Computed values

At the HISS level, the point defect Nb(Hf) in monoclinic HfO2 (M_tot = 1 μ_B at q = 0, M_tot = 2 μ_B at q = -1) (remark: the host also self-traps holes; such values missed their lab check) shows an emission FWHM at 0 K for hole capture in charge state -1 of 0.58 eV.
At the DFT-HSE06 level, the point defect Au(Ga) in GaInO4Zn [No. 10] (no cation disorder, net spin moment per supercell 1 μB in charge state +1 and 0 μB in charge state 0) (remark: such values missed their lab check) shows a photoluminescence linewidth at 0 K for recombination of a conduction-band electron with the defect in charge state +1 of 0.45 eV.
According to HISS, the point defect Vac(O) in monoclinic O2Zr (O site with 4 Zr ligands, mean bond length 2.21 Å, net spin moment 1 μB when the charge is +1 and 0 μB when it is 0, metastable geometry at charge +1) (remark: the host also self-traps holes; such values missed their lab check) has an emission FWHM at 0 K for hole capture in charge state 0 of 0.52 eV.
At the DFT-r2SCAN level, the point defect As(Ga) in zinc blende AsGa (M_tot = 0 μ_B at q = +2, M_tot = 1 μ_B at q = +1) (remark: such values missed their lab check) shows a photoluminescence linewidth at 0 K for recombination of a conduction-band electron with the defect in charge state +2 of 0.13 eV.
According to DFT-r2SCAN, the point defect Rh(i) in wurtzite GaN [No. 186] (M_tot = 0 μ_B at q = +3, M_tot = 1 μ_B at q = +2) (remark: such values missed their lab check) has a photoluminescence linewidth at 0 K for recombination of a conduction-band electron with the defect in charge state +3 of 0.38 eV.
According to DFT-HSE06, the (Pt(Si) + Ga(Si)) complex in diamond cubic Si (M_tot = 1 μ_B at q = 0, M_tot = 0 μ_B at q = -1) (remark: the spin is unsure; such values missed their lab check) has a photoluminescence linewidth at 0 K for recombination of a conduction-band electron with the defect in charge state 0 of 0.11 eV and an emission FWHM at 0 K for hole capture in charge state -1 of 0.11 eV.
According to DFT-HSE06, Ag on Ga's site in β-Ga2O3 [C2/m] (on the Ga site with 6 O neighbours at a mean 2.00 Å, net spin 2 μB at charge 0 and 1 μB at charge -1) (remark: the host also self-traps holes; such values missed their lab check) has an emission FWHM at 0 K for hole capture in charge state -1 of 0.50 eV.
According to HISS, the (Sn(Si) + Mg(Si)) complex in alpha-quartz O2Si [No. 154] (M_tot = 2 μ_B at q = +2, M_tot = 1 μ_B at q = +1, metastable state at q = +1) (remark: it has rearranged away from the named sites; the same atoms are lower as another defect; such values missed their lab check) has a photoluminescence linewidth at 0 K for recombination of a conduction-band electron with the defect in charge state +2 of 0.67 eV.